First-principles data

According to SevenNet-0 (machine-learned potential), Cu3In2AlO6 (C2/m) (+1% biaxial strain in the (001) plane) has an E_strain of 1.724 meV/atom and an avg. in-plane stress (+ = tension) of 2.182 GPa.
According to DFT-PBE, PtAl2 intermetallic (Fm-3m) (at the lattice parameters of PtIn2) has an elastic stiffness coefficient c44 of 29.28 GPa.
At the rev-vdW-DF2 level, CrPI (P-6m2) shows a mean atomic volume of 24 Å3/atom.
According to SCAN, Hf2WMo3N6 (P3m1) (-2.25% biaxial strain in the (0001) plane) has a computed band-gap energy of 0.0 eV.
At the MACE-MPA-0+D3(BJ) (machine-learned potential) level, alpha-BeCl2 (Ibam) (biaxial ε_∥ = -1%, (100) plane) (remark: without LO-TO splitting) shows a maximum zone-center phonon frequency (no LO-TO splitting) of 668 cm^-1.
At the DFT (LDA) level, CuGaO2 (copper gallium oxide) (P4mm) shows a DOS near E_F (about ±0.2 eV) of 0.351 states/eV per atom and an average Fermi velocity of 5.226 10⁵ m/s.
At the MACE-MPA-0 (machine-learned potential) level, Al2PN (P-4m2) shows an elastic stiffness coefficient c44 of 79.86 GPa.
At the DFT (LDA) level, Y3Pt4 intermetallic (R-3) shows a computed band-gap energy of 0.0 eV.
At the DFT (r2SCAN) level, LiNbS3 (lithium niobium sulfide) (R3c) shows a mean atomic volume of 20 Å3/atom.
According to DFT (r2SCAN), ordered TiCoGe0.5Si0.5 (P-6) (+1.5% uniaxial strain parallel to [0001]) has a mean atomic volume of 13 Å3/atom.
According to DFT (r2SCAN), PtSb (platinum antimonide) (P63/mmc) (at the lattice parameters of NiSb) has a DOS near E_F (about ±0.2 eV) of 0.301 states/eV per atom and an average Fermi velocity of 8.957 10⁵ m/s.
At the DFT-PBE level, Ga4P2AsSb (I-4) shows a directional harmonic mean hole mass ⟨1/m_h*⟩⁻¹ of 0.158 m_e.